Computed values

At the rev-vdW-DF2 level, HCHO* → CH₂* + O* on EtCp-precovered Mo(110) (2.3 EtCp/nm²) (lateral cell area: 1.75 nm²) (remark: this method missed its lab check on clean surfaces' barriers; any barrier to entering the layer is left out) shows an ETS relative to the gas-phase reactant of -1.88 eV.
According to rev-vdW-DF2, the reaction Rh(hfac)(CO)2* → Rh(CO)2* + hfac* on Rh(111) precovered with 10.2 Si per nm² (1.57 nm² cell, hfac: hexafluoroacetylacetonate) (remark: this method missed its lab check on clean surfaces' barriers) has an ETS relative to the gas-phase reactant of -2.75 eV.